Calculations on a (100) slab of monoclinic Rb2HOCl (P21/m) (12.5 Å film) with r2SCAN+rVV10 yield an electron affinity of 0.66 eV. Calculations on a boron-on-carbon substitution (B_C) in hexagonal Cr5Ge3C (P63/mcm) (25% B) with DFT (LDA) yield a density of states within about 0.4 eV of the Fermi level of 1.104 states/eV per atom, a spin polarisation near the Fermi level of -0.77 %, a net spin moment of the cell of 5.194 μB and a largest spin moment on one atom of 0.287 μB. With DFT (r2SCAN), we obtain for a (001) slab of orthorhombic LaIrAl2 (Cmcm) (14.6 Å film) a density of states within about 0.2 eV of the Fermi level of 0.589 states/eV per atom. Calculations on a (110) slab of orthorhombic Pd2Bi (Cmc21) (10.1 Å film) with DFT-PBEsol yield a work function of 4.28 eV.